According to r²SCAN0, AcSc7In8F48 (space group P-1) has a magnetic moment per atom of 0.00 μB/atom.

At the r²SCAN+rVV10 level, a (21-30) slab of Cd6Te5S (space group P31m, trigonal) shows a surface energy per unit area of 0.36 J m-2.

According to the study of doping limits (r²SCAN+rVV10, against HSE06's band edges), Na2Pb5Cl12 (space group C2/m, monoclinic) has a Fermi-level limit for hole doping, measured upward from the top of the valence band of 0.26 eV.

At the r2SCAN level, Ta3V2B12 (space group P6/mmm, hexagonal) shows a magnetic moment per atom of 0.00 μB/atom.